RbKNb2O6 (P4/mmm) (no spin) was studied in r2SCANh, where its theoretical bandgap equals 2.67 eV.
Be3ScP3 (P6_3/mmc) was studied in r2SCAN+rVV10, where its net magnetic moment μ equals 0.00 Bohr magnetons per atom.